{"compound": "CdNi2AuN", "space_group": "P4/mmm", "method": "DFT-r2SCAN", "ρ [g/cm^3]": 11.13, "average nearest-neighbour interatomic distance [Å]": 2.137, "unit cell dimension a [Å]": 3.818, "c-axis length [Å]": 4.512, "⟨d⟩ from the Cd site to its 2 NNs [Å]": 2.256}
{"compound": "MgCaS2", "space_group": "R-3m, No. 166", "method": "DFT-r2SCAN", "ρ [g/cm^3]": 2.634, "average nearest-neighbour interatomic distance [Å]": 2.690, "unit cell dimension a [Å]": 3.855, "c-axis length [Å]": 18.88, "⟨d⟩ from the Mg site to its 6 NNs [Å]": 2.652}
{"compound": "LaIr2In2", "space_group": "I4/mmm, No. 139", "method": "DFT-r2SCAN", "ρ [g/cm^3]": 11.26, "average nearest-neighbour interatomic distance [Å]": 2.796, "unit cell dimension a [Å]": 4.549, "c-axis length [Å]": 10.73, "⟨d⟩ from the In site to its 5 NNs [Å]": 2.649}
{"compound": "Cs2Ag2Si3C", "space_group": "Pmm2, No. 25", "method": "DFT-r2SCAN", "ρ [g/cm^3]": 2.688, "average nearest-neighbour interatomic distance [Å]": 2.454, "unit cell dimension a [Å]": 6.724, "unit cell dimension b [Å]": 8.802, "c-axis length [Å]": 6.030, "average C nearest-neighbor distance [Å]": 1.661}
{"compound": "ordered Mg0.25Cd0.5Zn0.25O", "space_group": "R3m, No. 160", "method": "DFT-HSE06", "ρ [g/cm^3]": 5.605, "average nearest-neighbour interatomic distance [Å]": 2.041, "unit cell dimension a [Å]": 3.384, "c-axis length [Å]": 33.92, "⟨d⟩ from the O site to its 4 NNs [Å]": 2.093}
{"compound": "NiGe", "space_group": "P213", "method": "DFT-r2SCAN", "ρ [g/cm^3]": 8.559, "average nearest-neighbour interatomic distance [Å]": 2.428, "unit cell dimension a [Å]": 4.671, "⟨d⟩ from the Ge site to its 7 NNs [Å]": 2.504}
{"compound": "HfNiTi2Si4", "space_group": "Pm", "method": "DFT-r2SCAN", "ρ [g/cm^3]": 6.081, "average nearest-neighbour interatomic distance [Å]": 2.412, "unit cell dimension a [Å]": 4.915, "unit cell dimension b [Å]": 3.694, "c-axis length [Å]": 6.794, "lattice angle β of the conventional cell [deg]": 99.66}
{"compound": "WCu4", "space_group": "I4/m, No. 87", "method": "DFT-r2SCAN", "ρ [g/cm^3]": 11.73, "average nearest-neighbour interatomic distance [Å]": 2.496, "unit cell dimension a [Å]": 5.647, "c-axis length [Å]": 3.887, "⟨d⟩ from the Cu site to its 12 NNs [Å]": 2.600}
{"compound": "ordered HgS0.25Se0.5Te0.25", "space_group": "R3m, No. 160", "method": "DFT-r2SCAN", "ρ [g/cm^3]": 7.730, "average nearest-neighbour interatomic distance [Å]": 2.656, "unit cell dimension a [Å]": 4.394, "c-axis length [Å]": 43.16, "⟨d⟩ from the Hg site to its 4 NNs [Å]": 2.696}
{"compound": "calcium disilicide (CaSi2)", "space_group": "P4332, No. 212", "method": "DFT-r2SCAN", "ρ [g/cm^3]": 2.488, "average nearest-neighbour interatomic distance [Å]": 2.606, "unit cell dimension a [Å]": 6.357, "average distance between Ca and its 8 nearest neighbours [Å]": 3.178, "expt.": "CaSi2 (C12, R-3m): density = 2.5 g/cm³"}
{"compound": "ZnY2O4", "space_group": "Cmcm, No. 63", "method": "DFT-r2SCAN", "ρ [g/cm^3]": 5.503, "average nearest-neighbour interatomic distance [Å]": 2.174, "unit cell dimension a [Å]": 3.226, "unit cell dimension b [Å]": 10.66, "c-axis length [Å]": 10.78, "⟨d⟩ from the Zn site to its 2 NNs [Å]": 2.026}
{"compound": "CuAgB2S4", "space_group": "I-4", "method": "DFT-r2SCAN", "ρ [g/cm^3]": 4.402, "average nearest-neighbour interatomic distance [Å]": 2.060, "unit cell dimension a [Å]": 5.228, "c-axis length [Å]": 8.870, "average distance between Cu and its 4 nearest neighbours [Å]": 2.343, "average distance between Ag and its 4 nearest neighbours [Å]": 2.460}
{"compound": "Ru5TiSi4", "space_group": "P4/mmm, No. 123", "method": "DFT-r2SCAN", "ρ [g/cm^3]": 8.660, "average nearest-neighbour interatomic distance [Å]": 2.537, "unit cell dimension a [Å]": 2.948, "c-axis length [Å]": 14.69, "⟨d⟩ from the Ti site to its 8 NNs [Å]": 2.613}
{"compound": "ordered Sc1.5In0.5YN3", "space_group": "Pmmm, No. 47", "method": "DFT-HSE06", "ρ [g/cm^3]": 5.590, "average nearest-neighbour interatomic distance [Å]": 2.313, "unit cell dimension a [Å]": 3.298, "unit cell dimension b [Å]": 4.691, "c-axis length [Å]": 9.822, "⟨d⟩ from the Y site to its 6 NNs [Å]": 2.342}
{"compound": "CoFI", "space_group": "P21/m", "method": "r²SCAN+rVV10", "ρ [g/cm^3]": 5.300, "average nearest-neighbour interatomic distance [Å]": 2.214, "unit cell dimension a [Å]": 5.652, "unit cell dimension b [Å]": 3.722, "c-axis length [Å]": 6.430, "lattice angle β of the conventional cell [deg]": 108.4}
{"compound": "Ti4Ga3Hg", "space_group": "I4/mmm, No. 139", "method": "DFT-r2SCAN", "ρ [g/cm^3]": 7.711, "average nearest-neighbour interatomic distance [Å]": 2.839, "unit cell dimension a [Å]": 5.679, "c-axis length [Å]": 8.029, "⟨d⟩ from the Ga site to its 12 NNs [Å]": 2.839}
{"compound": "ordered Cd0.5Mg0.5S0.5Se0.5", "space_group": "P3m1, No. 156", "method": "DFT-r2SCAN", "ρ [g/cm^3]": 3.986, "average nearest-neighbour interatomic distance [Å]": 2.522, "unit cell dimension a [Å]": 4.193, "c-axis length [Å]": 20.34, "⟨d⟩ from the Mg site to its 4 NNs [Å]": 2.546}
{"compound": "ZrTeHCl", "space_group": "R3m, No. 160", "method": "r²SCAN+D3(BJ)", "ρ [g/cm^3]": 5.316, "average nearest-neighbour interatomic distance [Å]": 2.440, "unit cell dimension a [Å]": 3.626, "c-axis length [Å]": 21.00, "⟨d⟩ from the Cl site to its 6 NNs [Å]": 2.710}
{"compound": "Sn4HfS4Se6", "space_group": "P3m1, No. 156", "method": "r²SCAN+D3(BJ)", "ρ [g/cm^3]": 5.602, "average nearest-neighbour interatomic distance [Å]": 2.634, "unit cell dimension a [Å]": 3.748, "c-axis length [Å]": 30.59, "⟨d⟩ from the Hf site to its 6 NNs [Å]": 2.617}
{"compound": "HfIn2", "space_group": "P4/mmm", "method": "DFT-r2SCAN", "ρ [g/cm^3]": 9.630, "average nearest-neighbour interatomic distance [Å]": 2.951, "unit cell dimension a [Å]": 3.107, "c-axis length [Å]": 7.291, "⟨d⟩ from the Hf site to its 12 NNs [Å]": 3.113}
{"compound": "LiAgCu", "space_group": "P3m1", "method": "DFT-r2SCAN", "ρ [g/cm^3]": 6.807, "average nearest-neighbour interatomic distance [Å]": 2.665, "unit cell dimension a [Å]": 2.748, "c-axis length [Å]": 6.651, "⟨d⟩ from the Li site to its 12 NNs [Å]": 2.728}
{"compound": "Cs2PtI2Br2", "space_group": "Pmm2, No. 25", "method": "DFT-r2SCAN", "ρ [g/cm^3]": 4.424, "average nearest-neighbour interatomic distance [Å]": 2.872, "unit cell dimension a [Å]": 5.069, "unit cell dimension b [Å]": 8.058, "c-axis length [Å]": 8.036, "avg. 1NN shell distance (I site) [Å]": 2.605}
{"compound": "SrPb5Si2Cl4", "space_group": "C2/m, No. 12", "method": "DFT-r2SCAN", "ρ [g/cm^3]": 5.860, "average nearest-neighbour interatomic distance [Å]": 2.852, "unit cell dimension a [Å]": 7.672, "unit cell dimension b [Å]": 13.78, "c-axis length [Å]": 7.670, "lattice angle β of the conventional cell [deg]": 112.5}
{"compound": "ordered Cs0.25Rb0.75AsH", "space_group": "P1, No. 1", "method": "DFT-HSE06", "ρ [g/cm^3]": 3.439, "average nearest-neighbour interatomic distance [Å]": 2.024, "unit cell dimension a [Å]": 6.704, "unit cell dimension b [Å]": 7.407, "c-axis length [Å]": 7.426, "average distance between Cs and its 3 nearest neighbours [Å]": 3.056}